wurtzite MgS [P63mc] by r2SCAN+rVV10 => magnetic moment 0.00 μ_B/atom
cubic AlAuMg [F-43m] by DFT-r2SCAN => magnetic moment 0.00 μ_B/atom
orthorhombic SnCd2GeN4 [Pmn2_1] by r2SCAN+rVV10 => magnetic moment 0.00 μ_B/atom
Pt2AgP [Cmcm] by DFT-r2SCAN => magnetic moment 0.00 μ_B/atom
orthorhombic AlIrY [Pnma] by revTPSS => magnetic moment 0.00 μ_B/atom
tetragonal Si15C13O4 [I-4m2] by r2SCAN+rVV10 => magnetic moment 0.00 μ_B/atom
tetragonal Ir2Ba3O7 [I4/mmm] by DFT-r2SCAN => magnetic moment 0.00 μ_B/atom
monoclinic IrCo7As16O48 [C2/m] by r2SCAN+U (remark: the magnetic order is undecided) => magnetic moment 0.03 μ_B/atom
Sc5Pd4Pt5ZnSn4 [P3m1] by DFT-r2SCAN => magnetic moment 0.00 μ_B/atom
CdSb2O6 [P-31m] by DFT-r2SCAN => magnetic moment 0.00 μ_B/atom
orthorhombic Pt2CsGe2 [Fmmm] by DFT-r2SCAN => magnetic moment 0.00 μ_B/atom
tetragonal Al7In8Cu16SbS32 [P-4] by r2SCANh => magnetic moment 0.00 μ_B/atom
trigonal Y3CaSi8CN13 [P3] by DFT-r2SCAN => magnetic moment 0.00 μ_B/atom
monoclinic SnMgK2 [P2_1/m] by DFT-r2SCAN => magnetic moment 0.00 μ_B/atom
orthorhombic SrBaTeO5 [Pnma] by DFT-r2SCAN => magnetic moment 0.00 μ_B/atom
orthorhombic BiBaO3 [Pnnm] by DFT-r2SCAN => magnetic moment 0.00 μ_B/atom
Cu2BeGeS4 [I-42m] by r2SCAN+rVV10 => magnetic moment 0.00 μ_B/atom
trigonal Hf4Sb2N3 [P-3m1] by DFT-r2SCAN => magnetic moment 0.00 μ_B/atom
Y2PdGe6 [C2/m] by DFT-r2SCAN => magnetic moment 0.00 μ_B/atom
Li2SrS2 [P-3m1] by r2SCAN+rVV10 => magnetic moment 0.00 μ_B/atom
monoclinic Mo35WN19 [Cm] by DFT-r2SCAN => magnetic moment 0.00 μ_B/atom
LiBaCuS2 [Fddd] by DFT-r2SCAN => magnetic moment 0.00 μ_B/atom
beta-NaFeO2-type ZnGeN2 by r2SCAN+rVV10 => magnetic moment 0.00 μ_B/atom
BaHfSe3 [Cmcm] by r2SCAN+rVV10 => magnetic moment 0.00 μ_B/atom